First-principles data

Q: What does GAM give for a (1 1 0)-oriented Ta₈Nb₃ surface (C2/m) (t_film = 13.3 Å)?
A: The workfunction is 4.0 eV.

Q: What does HSE06 hybrid DFT give for CoPdNi₄ (C2/m)?
A: The density of states N(E) averaged over approximately EF ± 0.4 eV is 0.222 states/eV per atom, the electron spin polarization in an energy window around EF is -9.39 % and the maximum spin magnetic moment on a single atom is 2.114 μB.